{"formula": "hydroxylated β-Ga2O3(010) surface (5.8 terminal OH nm⁻², 5.8 bridging OH nm⁻²)", "case": "reaction O-H* + InCp → O-In* + CpH (first ligand exchange), in-plane supercell area 1.37 nm²", "xc": "ωB97M-V//r²SCAN+rVV10", "remark": "not checked against measurements", "adsorption energy prior to reaction, negative for binding [eV]": -0.75, "energy change on going from the separated reactants to the separated products [eV]": -0.53, "E(separated products, best site found) − E(separated reactants) [eV]": -0.64, "energy of the adsorbed products relative to the separated reactants, before desorption [eV]": -0.98, "product desorption energy [eV]": 0.45}
{"formula": "amorphous In-Ga-Zn oxide (In:Ga:Zn = 2:1:1)", "case": "Ga atom (bonded to 4 O; 2.47 Å from the defect) at an O vacancy holding two H (charge 0; as two H on metals; the missing O was bonded to 1 In, 1 Ga and 2 Zn; nearest metals In at 1.9 Å, Ga at 2.0 Å, Zn at 2.1 Å, Zn at 2.2 Å and Zn at 3.6 Å)", "xc": "r²SCAN", "remark": "not checked against measurements; a learned potential made the glass; with the core hole its sign may differ", "initial-state Ga 1s binding energy relative to the average for gallium in the defect-free film [eV]": 0.20, "initial-state gallium 1s core-electron binding energy minus that of the same atom without the defect [eV]": 0.30}
{"formula": "amorphous GaZnO_x (Ga/Zn = 1/1)", "case": "O atom (bonded to 2 Ga and 1 Zn at 1.86 to 1.93 Å), pristine structure from quench run 1", "xc": "HSE06 on r²SCAN geometries", "remark": "such values missed their lab check; a learned potential made the glass", "NQCC C_Q for ¹⁷O [MHz]": 4.11}
{"formula": "an O vacancy near the interface of amorphous ZrO2 on amorphous Al2O3", "case": "0.9 Å into the amorphous Al2O3 from interface 1, at a site bonded to 2 Al + 1 Zr, Fermi level at the VBM of amorphous ZrO2, against O2 molecules", "xc": "HSE", "remark": "one site in one model; includes a wider rearrangement of the stack; not converged with the cell's size; not checked against measurements", "formation energy, charge state +1 [eV]": 2.53, "formation energy, charge state 0 [eV]": 6.19}
{"formula": "the gas-phase reaction La(iPr-fmd)3 + H2O → La(OH)(iPr-fmd)2 + HiPr-fmd", "case": "iPr-fmd: N,N'-diisopropylformamidinato", "xc": "r²SCAN-D4//PBE0-D3(BJ)", "remark": "not checked against measurements; the saddle lies below the separated products; the reactants first form a complex; the barrier from the reactants' complex may be much higher", "single-step enthalpy of the transition state relative to separated reactants at 298 K [kJ mol⁻¹]": -69.8}
{"formula": "Pca2₁ Hf0.5Zr0.5O2 with 6.25% Ge on the cation sites", "case": "zero pressure, one Hf15Zr15Ge2O64 SQS", "xc": "LDA", "average low-frequency dielectric constant at constant strain": 23.7, "κ along the long axis a (static, fixed strain)": 19.7, "constant-strain static dielectric constant, b-axis component": 26.0, "εcc(0) at fixed strain, c being the polar axis": 25.4}
{"formula": "B2 ScAl", "case": "grain-boundary-free, perfectly rough surfaces (p = 0), orientationally averaged", "xc": "PBEsol + a Boltzmann size-effect model", "remark": "not checked against measurements; its bulk resistivity comes from a calculation that missed its lab check", "electrical resistivity as a 5 nm thin film at 295 K [uOhm cm]": 33.5, "electrical resistivity as a 10 nm thin film at 295 K [uOhm cm]": 24.7, "electrical resistivity as a 20 nm thin film at 295 K [uOhm cm]": 19.9, "electrical resistivity as a 50 nm thin film at 295 K [uOhm cm]": 17.0}
{"formula": "an O vacancy in amorphous InGaZnO4 of low density (4.75 g/cm³)", "case": "168-atom sample no. 2", "xc": "HSE06 (relaxed in HSE06) + transition-state theory with r²SCAN prefactors", "remark": "a learned potential made the glass; not checked against measurements; the highest saddle's energy is only estimated", "common logarithm of the defect's effective diffusion coefficient in cm² s⁻¹, 100 °C, EF = EC, trapping at charge 0 included": -30.8, "common logarithm of the defect's effective diffusion coefficient in cm² s⁻¹, 200 °C, EF = EC, trapping at charge 0 included": -24.2, "common logarithm of the defect's effective diffusion coefficient in cm² s⁻¹, 300 °C, EF = EC, trapping at charge 0 included": -19.9, "common logarithm of the defect's effective diffusion coefficient in cm² s⁻¹, 400 °C, EF = EC, trapping at charge 0 included": -16.9}
{"formula": "formation of MoO2Cl* and NH* from MoO2(NH)Cl* on the Mo/N-terminated (001) facet of β-phase Mo2N", "xc": "harmonic transition-state theory on r²SCAN+rVV10//rev-vdW-DF2", "remark": "the same calculation in rev-vdW-DF2 missed its lab check on barriers", "log₁₀(k_−1/s⁻¹), reverse step, per site with θ = 1 for each reacting adsorbate, T = 300 °C": 5.0}
{"formula": "gas-phase reaction TaF5(C2H4) → TaF5 + C2H4", "xc": "ωB97M-V//PBE0-D3(BJ)", "remark": "not checked against measurements", "BDE at 298 K [kJ mol⁻¹]": 41.9, "reaction Gibbs energy, ΔrG, at T = 298 K and p = 1 bar [kJ mol⁻¹]": 1, "reaction Gibbs energy, ΔrG, at T = 500 K and p = 1 bar [kJ mol⁻¹]": -28, "reaction Gibbs energy, ΔrG, at T = 700 K and p = 1 bar [kJ mol⁻¹]": -55}
{"formula": "monoclinic HfO2", "sg": "P21/c", "case": "Zr on Hf's site next to interstitial H, charge -1, C1 symmetry, atom: the defect's H, with 2 Hf, 1 Zr and 4 O as neighbours", "xc": "r²SCAN", "largest wavenumber from the one-atom partial Hessian (rest of the lattice frozen) [cm⁻¹]": 1501, "Einstein wavenumber along the intermediate principal axis (all other atoms fixed) [cm⁻¹]": 1383, "ν̃_E (softest axis, all other atoms fixed) [cm⁻¹]": 915}
{"formula": "α-cristobalite SiO2(101) with 4.9 single silanols per nm²", "case": "band of the O-H stretch of weakly hydrogen-bonded OH bonded to Ga and Si (one mode per cell) at the reacting site after the step O-H* + GaMe3 → O-GaMe2* + CH4, 1.6 nm² cell", "xc": "rev-vdW-DF2", "remark": "the product may have lower forms", "average length of the bonds undergoing the stretching vibration [Å]": 0.987}
{"formula": "wurtzite AlN", "sg": "P63mc", "case": "P on N's site, charge +3, spin 1/2, about C1 symmetry, nucleus: Al with 3 N at 1.83 to 1.86 Å and 1 P at 2.49 Å, 2.49 Å from the atom with the most spin", "xc": "r²SCAN on HSE06 geometries", "remark": "a lower, rearranged state exists; the isotropic part lacks core polarization", "isotropic ²⁷Al HFCC [MHz]": 2.87, "²⁷Al dipolar hyperfine coupling b (A∥ = a_iso + 2b) [MHz]": 6.16}
{"formula": "amorphous InZnO_x (In/Zn = 1/3)", "case": "Zn atom (bonded to 3 O; to 4 O without the defect; 1.72 Å from the defect) at an O vacancy (charge 0; the missing O was bonded to 1 In and 3 Zn; nearest metals Zn at 1.7 Å, In at 1.9 Å, Zn at 2.1 Å, Zn at 2.4 Å and Zn at 3.2 Å)", "xc": "HSE06 on r²SCAN geometries", "remark": "such values missed their lab check; a learned potential made the glass; it may ionize in a larger cell", "⁶⁷Zn NQCC (C_Q) [MHz]": 22.6}
{"formula": "OH-terminated m-ZrO2(-111) (4.5 bridging OH nm⁻²)", "case": "C atom (in C3H7Cl2Si; bonded to 2 H, C and Si) of reacted Si(nPr)Cl3 (split into C3H7Cl2Si (on O and Zr) and Cl (on Zr)), θ = 0.75 nm⁻²", "xc": "r²SCAN+rVV10", "remark": "other products may be lower", "minimum bond distance r_min(C–H) [Å]": 1.09, "maximum C–H bond length [Å]": 1.10, "bond distance R(C–C) [Å]": 1.53, "bond length d(C-Si) [Å]": 1.89, "vertical position with respect to the top non-H surface atom prior to adsorption [Å]": 2.8}
{"formula": "MoO2Cl2 adsorbed on Mo/Si-terminated tetragonal MoSi2(110)", "xc": "r²SCAN+rVV10//rev-vdW-DF2", "remark": "the same calculation in rev-vdW-DF2 missed its lab check on binding energies", "harmonic-oscillator adsorption free energy at 10 Pa, 200 °C [eV]": -2.47, "harmonic-oscillator adsorption free energy at 10 Pa, 300 °C [eV]": -2.18, "harmonic-oscillator adsorption free energy at 10 Pa, 400 °C [eV]": -1.88}
{"formula": "an isolated pair of neutral Cd and Re atoms", "case": "lowest electronic state found, relative to the separate atoms", "xc": "scalar-relativistic r²SCAN", "remark": "not checked against measurements; lacks spin-orbit coupling, which matters here", "interatomic potential energy U(r) at r = 1.1 Å [eV]": 170.8, "interatomic potential energy U(r) at r = 1.2 Å [eV]": 111.4, "interatomic potential energy U(r) at r = 1.3 Å [eV]": 73.79, "interatomic potential energy U(r) at r = 1.4 Å [eV]": 49.66, "interatomic potential energy U(r) at r = 1.5 Å [eV]": 33.51, "interatomic potential energy U(r) at r = 1.6 Å [eV]": 22.62}
{"formula": "β-silicon nitride", "case": "oxygen–carbon defect pair (O_N–C_Si), charge 0, Cs symmetry, local vibrational mode: the only one, mainly a stretch of N-C", "xc": "RPBE at r²SCAN's lattice", "remark": "may lie within the host's longitudinal optical band", "mode frequency (harmonic) [cm⁻¹]": 1164}
{"formula": "amorphous Al2O3 with 7.2 OH per nm²", "case": "C atom (bonded to O and Ru; one of 2 alike) of intact adsorbed RuCpEt(CO)2, coverage 0.90 per nm²", "xc": "r²SCAN ΔSCF on r²SCAN+rVV10 geometries", "remark": "its lab check passed, but had no case like this; one small patch, and a learned potential made the glass; the surface is metastable, as it has a lower form", "binding energy Eb of the carbon 1s level with respect to the vacuum level of the surface without adsorbates (calibrated to one measured line) [eV]": 292.62}
{"formula": "gaseous BH(NHMe)2", "case": "name: bis(methylamino)borane", "xc": "ωB97M-V without VV10//ωB97X-D3(BJ)", "remark": "not checked against measurements", "α_iso (static, electronic) [Å^3]": 8.95}
{"formula": "GeAsSe", "sg": "Pnna", "case": "interstitial Si, with the pure elements as reservoirs", "xc": "HSE", "remark": "a lower state may be missing; not checked against measurements", "formation energy in the +4 charge state with the Fermi level at the valence band maximum [eV]": 0.20, "formation energy in the +2 charge state with the Fermi level at the valence band maximum [eV]": 0.42, "formation energy in the +1 charge state with the Fermi level at the valence band maximum [eV]": 1.13}
{"formula": "one Ru atom on a free-standing 1H-WS2 monolayer with a top-bottom S vacancy pair at the closest possible separation", "xc": "rev-vdW-DF2 on r²SCAN+rVV10 geometries", "remark": "not checked against measurements; the saddle is unconfirmed", "permeation barrier across the sheet, referenced to the landing site [eV]": 3.22}
{"formula": "clean W(110) surface", "case": "tetrakis(dimethylamido)hafnium adsorbed on a full inhibitor layer of 1,3-diisopropylimidazol-2-ylidene (bound by IiPr → C9H15N2* + ½ H2; 1.3 per nm²), in-plane cell area 1.48 nm²", "xc": "optB88-vdW//r²SCAN+rVV10", "remark": "not checked against measurements; the reference layer relaxed to a lower form", "non-dissociative adsorption energy (negative if bound) [eV]": -1.25}
{"formula": "slab model of the monoclinic Hf0.5Zr0.5O2 (111) surface (P21/c, free-standing, 5 cation layers)", "case": "alternating Hf/Zr layers, NH substituted for O at 2 site(s) per 49 Å² cell on each side", "xc": "r²SCAN+rVV10", "remark": "not checked against measurements; sensitive to the arrangement of H; the k-mesh can miss a band edge", "electron affinity from the bulk CBM, averaged over both surfaces [eV]": 2.04}